Calculated properties

Formula & System & Theory & Remark & Result \\
\hline
amorphous In-Ga-Zn oxide (In:Ga:Zn = 2:1:2) & In atom (bonded to 6 O; 2.97 Å from the defect) at interstitial H (charge -1; as H on metal; nearest metals In at 1.8 Å, In at 2.0 Å, In at 3.0 Å, Ga at 3.0 Å and Zn at 3.2 Å) & r2SCAN meta-GGA & not checked against measurements; a learned potential made the glass; usually not the lowest form at this charge; without the cell's charged background, about 0.2 eV higher per unit of positive charge; with the core hole its sign may differ & initial-state contribution to the In 1s binding energy shift from the average over In atoms in the defect-free film -0.53 eV; ΔEB(In 1s, initial state) with respect to the same site in the defect-free cell -0.03 eV \\
InGaZnO4 with an amorphous structure & O atom (bonded to 1 In, 1 Ga and 1 Zn; 4.00 Å from the defect) at an O vacancy holding two H (charge 0; as one H on metal and a hydroxyl; the missing O was bonded to 3 In; nearest metals In at 2.0 Å, In at 2.1 Å, In at 2.3 Å, Zn at 3.0 Å and Zn at 3.2 Å) & LAK on r2SCAN geometries & such values missed their lab check; a learned potential made the glass; it may ionize in a larger cell; includes a lasting rearrangement of the glass & ¹⁷O NMR quadrupolar coupling parameter C_Q 3.41 MHz \\
isolated Cl⁰–Sn⁰ atom pair & lowest electronic state found, relative to the separate atoms & scalar-relativistic ωB97M-V & not checked against measurements & two-body interaction energy at 1.2 Å separation 61.45 eV; two-body interaction energy at 1.3 Å separation 40.69 eV; two-body interaction energy at 1.4 Å separation 26.11 eV; two-body interaction energy at 1.5 Å separation 15.91 eV; two-body interaction energy at 1.6 Å separation 8.867 eV; two-body interaction energy at 1.8 Å separation 0.888 eV \\
Ga2O3 with an amorphous structure & O atom (bonded to 3 Ga; 2.55 Å from the defect) at an O vacancy holding one H (charge -1; as H on metal; the missing O was bonded to 3 Ga; nearest metals Ga at 1.5 Å, Ga at 1.7 Å, Ga at 2.2 Å, Ga at 2.9 Å and Ga at 3.4 Å) & HSE06 on r2SCAN geometries & such values missed their lab check; a learned potential made the glass; metals trap two of the electrons, and in HSE06 such forms are almost never as stable as charge +1; includes a lasting rearrangement of the glass & ¹⁷O NMR quadrupolar coupling parameter C_Q 6.33 MHz \\
wurtzite Al0.75Sc0.25N with Ga on 8.33% of the cation sites & (0001) film at -2% biaxial strain, one quasi-random Al32Sc12Ga4N48 cell & DFT (PBEsol) & not checked against measurements & a-axis lattice parameter 3.164 Å; c 5.123 Å \\
4H-SiC & Na_i center, 4H polytype, charge +1, no free-carrier scattering, 1e20 defects/cm³, averaged over directions & HSE06 (partly with r2SCAN force constants) + T-matrix and Boltzmann transport & the same calculation in r2SCAN missed its lab check on dopants that give free carriers; the defect's scattering is probably a little low; from a small supercell, whose images affect the defect strongly & κL (300 K, boundary MFP 20 nm) 25.8 W/m·K; κL (300 K, boundary MFP 100 nm) 61.9 W/m·K; κL (300 K, boundary MFP 1000 nm) 148 W/m·K \\
aqueous-phase deprotonation [Co(NH3)3(H2O)3]²⁺ → [Co(NH3)3(OH)]⁺ + H⁺ + 2 H2O & - & PBE0-D3(BJ)/SMD//B3LYP-D4 with no outer waters and a literature proton hydration energy & the same calculation in ωB97M-V/SMD missed its lab check; the method's mean absolute error on like measurements is 4.1 log units & acid dissociation exponent at 25 °C 7.2 \\
interstitial H near the interface of amorphous Al2O3 on amorphous InGa3Zn2O8 & 0.1 Å into the amorphous InGa3Zn2O8 from interface 2, bonded to 1 O at charge +1, bonded to 1 Ga + 1 In at charge -1 & HISS & one site in one model; one charge is only metastable; the glass itself may hold the carrier; includes a wider rearrangement of the stack; the same calculation in HSE06 missed its lab check & +1/-1 trap level above the valence band edge of amorphous InGa3Zn2O8 4.42 eV \\
α-PbO2-type TiO2 with 1 Ba for Ti and 1 O vacancy in 16 formula units & lowest arrangement found, stress-free, space group P1 & r2SCAN+rVV10 & not checked against measurements; the α-PbO2-type cell is partly reconstructed; the α-PbO2-type cell's phonons weren't tested & average bond length at the Ti sites 1.923 Å; effective coordination number (ECN) of titanium 5.2; average bond length at the Ba sites 2.699 Å; effective coordination number (ECN) of barium 8.5 \\
amorphous In-Zn oxide (In:Zn = 5:1) & O atom (bonded to 3 In and 1 Zn; 2.82 Å from the defect) at an O vacancy holding two H (charge +2; as one H on metal and a hydroxyl; the missing O was bonded to 3 In; nearest metals In at 2.1 Å, In at 2.1 Å, In at 2.3 Å, In at 3.4 Å and In at 3.6 Å) & r2SCAN meta-GGA & such values missed their lab check; a learned potential made the glass; includes a lasting rearrangement of the glass & ¹⁷O NMR quadrupolar coupling parameter C_Q 3.07 MHz; ηQ 0.58 \\
amorphous oxide of In and Zn in the atomic ratio 1:1 & O atom (neighbours In at 2.12 Å (which has 6 O), In at 2.13 Å (6 O), In at 2.15 Å (6 O), In at 2.57 Å (5 O)), defect-free, quenched sample 2 & r2SCAN meta-GGA & not checked against measurements; a learned potential made the glass & initial-state contribution to the O 1s binding energy shift from the average over O atoms in the defect-free film -0.44 eV \\
Zr on Hf's site in free-standing monolayer 1T-HfS2 & - & r2SCAN+rVV10 & the carrier is lower when delocalised; such values missed their lab check & (2+/0) CTL above the VBM -0.70 eV; (2+/0) CTL below the CBM 2.32 eV; vacuum-referenced (+2/0) charge transition level -7.41 eV \\
reaction CN* → C* + N* on Rh(111) precovered with 5.0 CH3C per nm² & 1.01 nm² cell & RPBE//rev-vdW-DF2 & not checked against measurements & energy of reaction with all species adsorbed separately 0.28 eV \\
biaxially strained H-covered Si(001)-(2×1), ε = +1.5% & reaction SiH4(g) + H* → SiH3* + H2(g) (exchange with a surface group; the molecule's Si atom gives one of its own H atoms to the leaving group, and takes the surface's) at a surface Si atom, 2.44 nm² cell & r2SCAN+rVV10 & not checked against measurements & Ea from the adsorbed state 2.41 eV; TS energy vs. separated reactants 2.21 eV; ΔE‡_rev (adsorbed products) 2.39 eV; overall energy barrier including desorption (largest rise from any state to a later one) 2.41 eV \\
α-cristobalite SiO2(101) with 4.9 single silanols per nm² & etch step (*NH)2(*O)SiF + HCl(g) → (*NH)2SiClF + *OH (HCl breaking the Si-O back bond; NH in place of two of the site's O neighbours), 1.63 nm² cell & transition-state theory on HSE06-D3(BJ)//r2SCAN+rVV10 with a ωB97M-V cluster correction & r2SCAN+rVV10 missed its lab check on barriers & log base 10 of the number of barrier crossings per second per open site from the gas at 25 °C and 1 Torr -25.4; log base 10 of the number of barrier crossings per second per open site from the gas at 250 °C and 1 Torr -13.6; log base 10 of the number of barrier crossings per second per open site from the gas at 600 °C and 1 Torr -7.2; log10(k/s⁻¹) for barrier crossing from the adsorbed state at 25 °C -23.1; log10(k/s⁻¹) for barrier crossing from the adsorbed state at 250 °C -8.1; log10(k/s⁻¹) for barrier crossing from the adsorbed state at 600 °C -0.1 \\
Cl-precovered (8.2 nm⁻²), Al-terminated θ-CuAl2(001) with adsorbed CuCl & 1.46 nm² cell & rev-vdW-DF2 & the surface itself rearranges; an adsorbed state may be short-lived; it may split as it lands & nearest-neighbor distance from adsorbate Cu to surface Cu 2.33 Å; nearest surface Al distance from adsorbate Cu 2.60 Å; d(Cu–Cl) in the adsorbate 2.11 Å \\